DFT results

Calculations on CaFeV(P2O7)2 in P1 with hybrid DFT (HSE06) yield a highest Fe on-site moment magnitude within atom-centered spheres of 4.09 μ_B and a highest V on-site moment magnitude within atom-centered spheres of 1.51 μ_B.